Crystal; Symmetry; Case; Theory; Remark; Result
1T-SiTe2; P-3m1; +1% uniaxial strain along [11-20]; DFT-LDA; -; average Fermi velocity 5.206 10⁵ m/s
B2 CoAl; Pm-3m; +4.5% shear strain between [001] and [110]; GGA-PBEsol; without LO-TO splitting; ω_max(Γ) 376 cm^-1
AlBP2; P-4m2; +1% biaxial strain in the (001) plane, other dimensions held; MS2; -; "E_strain 2.519 meV per atom; mean biaxial stress (tension positive) 2.603 GPa"
Be2Mg2STe3; Pmm2; -; GGA-PBEsol; -; incompressibility 52 GPa
Hf2GeN; P6_3/mmc; -; rev-vdW-DF2; -; density of states N(E) averaged over approximately EF ± 0.2 eV 0.352 states/eV per atom
HfNbO4; I4_1md; -; OFR2; doubtful: it includes the strain energy of another functional's geometry; formation energy from the elements -3.08 eV atom⁻¹
Cs2TeCl4Br2; I4/mmm; -; GGA-PBEsol; -; static εr 8.0
SrLaAuSTe2; Cmcm; +0.8% biaxial strain in the (001) plane; r²SCAN; -; lowest zone-center optical phonon frequency (negative if imaginary) -32.78 cm^-1
Al3GaGeSb2Te; Cm; -; GGA-PBEsol; -; effective mass of electrons 0.14 m0
SbRh3; Pm-3m; +1.2% biaxial strain in the (001) plane; r²SCAN; -; "crystallographic density Dx 11.67 g cm⁻³; average nearest-neighbor distance ⟨dNN⟩ 2.777 Å; shortest Sb–X distance (X in the first shell) 2.777 Å; longest Sb bond length in the first coordination shell 2.809 Å; strain perpendicular to the (001) plane -1.128 %"
Cd2Si2P3Sb; C2; on the lattice of Cd2Si2P3As; r²SCAN; -; "average nearest-neighbor distance ⟨dNN⟩ 2.329 Å; mean bond length between the Sb site and its 4 nearest neighbours 2.606 Å"
CuInSiSe4; I-4; -; GGA-PBEsol; doubtful; "average ε∞ 9.035; mean phonon thermal conductivity κph at a temperature of 300 K 4.386 W/m·K; κ_lat ⊥ c at 300 K 3.883 W/m·K; κph ∥ c at 300 K 5.392 W/m·K; average lattice thermal conductivity of the isotopically pure crystal at 300 K 4.439 W/m·K; zero-frequency electronic refractive index (directional average) 3.006"
YAgZn; P-6m2; on the lattice of YAgAl; rSCAN; -; density of states N(E) averaged over approximately EF ± 0.4 eV 0.688 states/eV per atom
Fe2Co3Ge; P-3m1; -1% uniaxial strain along [0001]; MS-PBEl; -; magnetization M 1.79 μB/atom
HgMn3SeTe3; P3m1; -; HSE; not the ground state; computed E_gap 0.94 eV
HfPtPdAg; I-4m2; -; r²SCAN+rVV10; -; formation energy from the elements -0.72 eV atom⁻¹